Simulation summary

We ran HSE06 on the (10-10) facet of Mo2C (P-31m, no. 162) (film thickness 13.5 Å) and found that its WF is 4.47 eV. When Mo2C (phase not stated) is measured, the work function is 4.74 eV. We ran PBEsol on the (100) facet of Ti2Al5 (C2/m, no. 12) (film thickness 17.0 Å) and found that its WF is 3.82 eV. When a thin film exposing the (001) face of Ti2MoGe2Si4 (ca. 13 Å thick, in the ordered crystal's own setting, outermost Si sites occupied by Sn) is calculated with r²SCAN (remark: doubtful), the WF is 3.62 eV. We ran r²SCAN on the (110) facet of Hf2Nb2CN3 (P2/m, no. 10) (film thickness 5.3 Å) and found that its WF is 3.76 eV. We ran r²SCAN on the (110) facet of Ti2RuRh (Fm-3m, no. 225) (film thickness 10.8 Å) and found that its WF is 4.49 eV. When a thin film exposing the (110) face of Ba2ZnIn (approx. thickness 14 Å, Ca instead of the outermost Ba) is calculated with HSE03, the WF is 3.18 eV. When the (001) surface of Sc2TiMnSi2 (P-4m2) (7.0 Å film) is calculated with MS0 (remark: doubtful), the WF is 2.67 eV. When the (11-20) facet of FeCo2 (P-3m1, no. 164) (film thickness 7.9 Å) is calculated with BEEF-vdW, the WF is 5.01 eV. We ran LDA on the (11-20) facet of Ti4SnC2Se (P-6m2, no. 187) (film thickness 6.4 Å) and found that its WF is 4.02 eV. When the (10-10) facet of Y3PdIn2Al3 (P-62m, no. 189) (film thickness 12.3 Å) is calculated with r2SCAN+SOC, the WF is 3.51 eV. We ran rev-vdW-DF2 on the (0001) facet of Au6AgSn8 (R-3, no. 148) (film thickness 12.5 Å) and found that its WF is 4.27 eV. When the (10-10) surface of Nb4W3Mo2 (P-3m1) (3.9 Å film) is calculated with PBEsol, the WF is 4.21 eV.